DFT results

| compound | space group | method | remark | result |
|---|---|---|---|---|
| Cu4TiTe2S2 | Fmm2 | DFT-r2SCAN | doubtful | orientationally averaged effective hole mass (harmonic average) 1.001 m_0 |
| Mg3Zn3S4Se2 | P3m1, trigonal | TASK | - | orientationally averaged effective hole mass (harmonic average) 0.524 m_0 |
| AuNbF6 | Fm-3m, cubic | DFT (LDA) | doubtful | orientationally averaged effective hole mass (harmonic average) 1.532 m_0 |
| TiPb2O6 | P-31m, trigonal | WC | - | orientationally averaged effective hole mass (harmonic average) 0.367 m_0; shear modulus (VRH average) 72.49 GPa; Young's modulus (Voigt–Reuss–Hill average) 188.7 GPa; elastic stiffness constant C11 272.0 GPa; elastic stiffness constant C12 141.2 GPa |
| RbKCdS2 | I-4m2 | DFT-r2SCAN | - | orientationally averaged effective hole mass (harmonic average) 1.686 m_0 |
| SrCa3O4 | P-43m | r²SCAN+D4 | doubtful | orientationally averaged effective hole mass (harmonic average) 3.271 m_0 |
| MgBiO3 | R-3, rhombohedral | BEEF-vdW | - | orientationally averaged effective hole mass (harmonic average) 1.821 m_0; shear modulus (VRH average) 63.27 GPa; Young's modulus (Voigt–Reuss–Hill average) 159.3 GPa; elastic stiffness constant C11 208.7 GPa; elastic stiffness constant C12 74.10 GPa |
| La4Te3SeS3 | C2, monoclinic | DFT-PBEsol | doubtful | orientationally averaged effective hole mass (harmonic average) 1.121 m_0 |
| HfS2Br2 | P-1 | r²SCAN+D3(BJ) | - | orientationally averaged effective hole mass (harmonic average) 1.713 m_0 |
| Y3AlGeO8 | Cm | r²SCAN+rVV10 | doubtful | orientationally averaged effective hole mass (harmonic average) 2.519 m_0 |
| MgZn2F6 | P-31m, trigonal | DFT-r2SCAN | - | orientationally averaged effective hole mass (harmonic average) 2.236 m_0 |
| SrAlSiO4F | C2/c, monoclinic | DFT-PBEsol | doubtful | orientationally averaged effective hole mass (harmonic average) 1.984 m_0 |
| VFe4AlSi2 | R-3m | HISS | doubtful | orientationally averaged effective hole mass (harmonic average) 1.119 m_0 |
| In5Ga2As7 | I-4m2, tetragonal | r²SCAN+D3(BJ) | doubtful: the gap is so narrow that the bands may be inverted | orientationally averaged effective hole mass (harmonic average) 0.051 m_0 |
| gallium vanadate | P2/c, monoclinic | DFT-r2SCAN | doubtful | orientationally averaged effective hole mass (harmonic average) 1.110 m_0 |
| Mg2CdZnTe4 | Pmm2, orthorhombic | DFT-PBEsol | - | orientationally averaged effective hole mass (harmonic average) 0.279 m_0; shear modulus (VRH average) 14.31 GPa; Young's modulus (Voigt–Reuss–Hill average) 38.39 GPa; max. Γ phonon freq. (computed cell) 263.3 cm^-1; ΔE_mix vs. Pmm2 Cd3ZnTe4 and Pmm2 Mg3ZnTe4 2.333 meV per atom; Voigt-Reuss-Hill Poisson ratio ν_VRH 0.341 |